compound & symmetry & functional & shear modulus μ [GPa] & Young modulus [GPa] \\
\hline
Ag$_{2}$Nb$_{2}$VO$_{7}$F$_{3}$ & P2$_{1}$ & r2SCAN & 20 & 53 \\